Simulation summary

When tetragonal Ti2MnFeIr2Al2 in No. 115 is calculated with PBEsol, the C44 is 132.2 GPa, the ν_VRH is 0.278, the polycrystalline P-wave velocity is 6.134 km s⁻¹, the polycrystalline shear wave velocity is 3.402 km s⁻¹ and the elastic Debye temperature θD is 478.5 K. When Hf5P4 in I4/m is calculated with PET-OMAD-S (machine-learned potential), the C44 is 34.71 GPa, the ν_VRH is 0.346, the polycrystalline P-wave velocity is 4.258 km s⁻¹, the polycrystalline shear wave velocity is 2.067 km s⁻¹ and the elastic Debye temperature θD is 252.9 K.